amorphous phase of In-Ga-Zn-O with 1:2:1 cation stoichiometry, Zn atom (neighbours O at 1.93, 1.93 and 2.08 Å; nearest metal Ga at 2.81 Å; 2.14 Å from the defect) at an O vacancy holding one H (charge 0; as H on metal; the missing O was bonded to 2 Ga and 1 Zn; nearest metals Ga at 1.6 Å, Zn at 2.1 Å, Ga at 2.3 Å, Ga at 3.1 Å and Zn at 3.1 Å) by LAK on r2SCAN geometries (remark: a learned potential made the glass; this form is never the stable one in HSE06) -> s-like net spin within the atom's PAW radius 0.050 electrons, on-site p spin magnetisation within the PAW radius 0.053 electrons, nd↑ − nd↓ in the atom's PAW sphere 0.011 electrons
amorphous InGaZnO4 (cooled at 270 K/ps), Zn atom (neighbours O at 1.87, 1.90, 1.96 and 2.12 Å; H at 1.79 Å; nearest metal In at 3.06 Å; 1.79 Å from the defect) at interstitial H (charge 0; as H on metal; nearest metals Zn at 1.8 Å, In at 2.1 Å, In at 2.7 Å, Ga at 3.2 Å and In at 3.5 Å) by LAK on r2SCAN geometries (remark: a learned potential made the glass; the structure isn't a minimum in HSE06; this form is never the stable one in HSE06) -> s-like net spin within the atom's PAW radius -0.014 electrons, on-site p spin magnetisation within the PAW radius -0.012 electrons, nd↑ − nd↓ in the atom's PAW sphere 0.108 electrons
amorphous In-Ga-Zn oxide (In:Ga:Zn = 3:1:1), O atom (neighbours Zn at 1.98 Å (which has 4 O), In at 2.11 Å (5 O), In at 2.18 Å (6 O), Zn at 2.29 Å (5 O); 2.94 Å from the defect) at an O vacancy (charge +1; the missing O was bonded to 3 In; nearest metals In at 2.0 Å, In at 2.1 Å, In at 2.3 Å, In at 3.3 Å and Ga at 3.6 Å) by HSE06 on r2SCAN geometries (remark: a learned potential made the glass; it may ionize in a larger cell; this form is never the stable one in HSE06) -> s-like net spin within the atom's PAW radius 0.008 electrons, on-site p spin magnetisation within the PAW radius 0.039 electrons
amorphous phase of In-Ga-Zn-O with 1:3:2 cation stoichiometry, Ga atom (neighbours O at 1.82, 1.86, 1.89 and 2.00 Å; nearest metal Ga at 2.84 Å; 1.82 Å from the defect) at an O vacancy (charge +1; the missing O was bonded to 2 Ga and 1 Zn; nearest metals Ga at 1.7 Å, Ga at 1.8 Å, Zn at 2.0 Å, Ga at 2.7 Å and Zn at 3.4 Å) by DFT-r2SCAN (remark: a learned potential made the glass; this form is never the stable one in HSE06) -> s-like net spin within the atom's PAW radius 0.004 electrons, on-site p spin magnetisation within the PAW radius 0.010 electrons, nd↑ − nd↓ in the atom's PAW sphere 0.007 electrons
Ga-Zn-O in the amorphous phase (Ga:Zn at. ratio 1:5), Zn atom (neighbours O at 1.92, 1.96 and 1.98 Å; nearest metal Zn at 2.64 Å; 2.08 Å from the defect) at an O vacancy (charge +1; the missing O was bonded to 4 Zn; nearest metals Zn at 1.7 Å, Zn at 1.9 Å, Zn at 2.1 Å, Zn at 2.5 Å and Zn at 3.4 Å) by HSE06 on r2SCAN geometries (remark: a learned potential made the glass; this form is never the stable one in HSE06) -> s-like net spin within the atom's PAW radius 0.033 electrons, on-site p spin magnetisation within the PAW radius 0.047 electrons, nd↑ − nd↓ in the atom's PAW sphere 0.009 electrons
Ga-Zn-O in the amorphous phase (Ga:Zn at. ratio 1:2), Zn atom (neighbours O at 1.97, 1.98, 2.01, 2.15 and 2.36 Å; nearest metal Zn at 2.76 Å; 4.82 Å from the defect) at interstitial H (charge 0; as a hydroxyl; nearest metals Ga at 2.4 Å, Zn at 2.5 Å, Ga at 2.6 Å, Zn at 2.7 Å and Zn at 2.8 Å) by HSE06 on r2SCAN geometries (remark: a learned potential made the glass; this form is never the stable one in HSE06) -> s-like net spin within the atom's PAW radius 0.003 electrons, on-site p spin magnetisation within the PAW radius 0.002 electrons, nd↑ − nd↓ in the atom's PAW sphere 0.001 electrons
amorphous phase of In-Ga-Zn-O with 4:1:1 cation stoichiometry, In atom (neighbours O at 2.10, 2.11, 2.11, 2.20 and 2.35 Å; nearest metal In at 3.08 Å; 2.36 Å from the defect) at an O vacancy (charge +1; the missing O was bonded to 1 In, 1 Ga and 2 Zn; nearest metals Ga at 1.7 Å, Zn at 2.3 Å, In at 2.4 Å, Zn at 2.5 Å and Zn at 3.3 Å) by DFT-r2SCAN (remark: a learned potential made the glass; it may ionize in a larger cell; this form is never the stable one in HSE06) -> s-like net spin within the atom's PAW radius 0.014 electrons, on-site p spin magnetisation within the PAW radius 0.017 electrons, nd↑ − nd↓ in the atom's PAW sphere 0.007 electrons
amorphous In-Ga-Zn oxide (In:Ga:Zn = 2:3:1), In atom (neighbours O at 2.09, 2.11, 2.13, 2.21 and 2.32 Å; nearest metal In at 2.99 Å; 1.93 Å from the defect) at an O vacancy holding one H (charge 0; as H on metal; the missing O was bonded to 2 In, 1 Ga and 1 Zn; nearest metals In at 1.9 Å, In at 2.0 Å, In at 2.6 Å, In at 2.8 Å and Ga at 3.4 Å) by DFT-r2SCAN (remark: a learned potential made the glass; this form is never the stable one in HSE06) -> s-like net spin within the atom's PAW radius 0.028 electrons, on-site p spin magnetisation within the PAW radius 0.036 electrons, nd↑ − nd↓ in the atom's PAW sphere 0.011 electrons
amorphous-phase Ga₂O₃, Ga atom (neighbours O at 1.89, 1.99, 2.01 and 2.02 Å; nearest metal Ga at 3.10 Å; 2.43 Å from the defect) with the most spin in its sphere at an O vacancy holding two H (charge +1; as one H on metal and a hydroxyl; the missing O was bonded to 3 Ga; nearest metals Ga at 1.9 Å, Ga at 1.9 Å, Ga at 2.5 Å, Ga at 3.3 Å and Ga at 3.5 Å) by LAK on r2SCAN geometries (remark: a learned potential made the glass; this form is never the stable one in HSE06) -> s-like net spin within the atom's PAW radius 0.192 electrons, on-site p spin magnetisation within the PAW radius 0.094 electrons, nd↑ − nd↓ in the atom's PAW sphere 0.006 electrons
amorphous Ga-Zn oxide (Ga:Zn = 1:1), O atom (neighbours Zn at 1.89 Å (which has 3 O), Zn at 1.95 Å (4 O), Zn at 1.96 Å (4 O), Zn at 2.06 Å (4 O); 2.47 Å from the defect) at interstitial H (charge 0; as H on metal; nearest metals Zn at 1.8 Å, Zn at 1.9 Å, Zn at 2.2 Å, Zn at 2.6 Å and Zn at 2.8 Å) by DFT-r2SCAN (remark: a learned potential made the glass; the structure isn't a minimum in HSE06; this form is never the stable one in HSE06) -> s-like net spin within the atom's PAW radius 0.003 electrons, on-site p spin magnetisation within the PAW radius 0.117 electrons
In-Ga-O in the amorphous phase (In:Ga at. ratio 1:2), In atom (neighbours O at 2.06, 2.10, 2.18, 2.23, 2.32 and 2.33 Å; nearest metal Ga at 2.98 Å; 5.95 Å from the defect) at an O vacancy (charge +1; the missing O was bonded to 4 Ga; nearest metals Ga at 1.9 Å, Ga at 2.3 Å, Ga at 2.3 Å, Ga at 2.4 Å and Ga at 3.2 Å) by LAK on r2SCAN geometries (remark: a learned potential made the glass; this form is never the stable one in HSE06) -> s-like net spin within the atom's PAW radius 0.001 electrons, on-site p spin magnetisation within the PAW radius 0.002 electrons, nd↑ − nd↓ in the atom's PAW sphere 0.001 electrons
amorphous phase of In-Ga-Zn-O with 1:3:6 cation stoichiometry, Zn atom (neighbours O at 1.90, 1.93, 1.99 and 2.06 Å; nearest metal Ga at 2.71 Å; 4.25 Å from the defect) at an O vacancy (charge +1; the missing O was bonded to 2 Ga and 2 Zn; nearest metals Ga at 1.9 Å, Zn at 2.4 Å, Zn at 2.4 Å, Ga at 2.7 Å and Ga at 3.5 Å) by DFT-r2SCAN (remark: a learned potential made the glass; this form is never the stable one in HSE06) -> s-like net spin within the atom's PAW radius 0.001 electrons, on-site p spin magnetisation within the PAW radius 0.002 electrons, nd↑ − nd↓ in the atom's PAW sphere 0.002 electrons
amorphous In-Ga-Zn oxide (In:Ga:Zn = 1:4:1), O atom (neighbours Ga at 1.81 Å (which has 3 O), Zn at 2.00 Å (5 O), Ga at 2.06 Å (5 O); 3.2 Å from the defect) at an O vacancy holding one H (charge 0; as H on metal; the missing O was bonded to 3 Ga; nearest metals Ga at 1.8 Å, Ga at 2.0 Å, Ga at 2.3 Å, In at 2.9 Å and Zn at 3.1 Å) by LAK on r2SCAN geometries (remark: a learned potential made the glass; the structure isn't a minimum in HSE06; this form is never the stable one in HSE06) -> s-like net spin within the atom's PAW radius 0.007 electrons, on-site p spin magnetisation within the PAW radius 0.097 electrons
amorphous phase of In-Ga-Zn-O with 3:1:2 cation stoichiometry, O atom (neighbours Ga at 1.88 Å (which has 4 O), Ga at 1.89 Å (4 O), Ga at 1.90 Å (3 O); 3.1 Å from the defect) at an O vacancy (charge +1; the missing O was bonded to 2 In, 1 Ga and 1 Zn; nearest metals Ga at 1.8 Å, In at 2.2 Å, In at 2.6 Å, Zn at 2.7 Å and Ga at 3.7 Å) by LAK on r2SCAN geometries (remark: a learned potential made the glass; it may ionize in a larger cell; this form is never the stable one in HSE06) -> s-like net spin within the atom's PAW radius 0.007 electrons, on-site p spin magnetisation within the PAW radius 0.051 electrons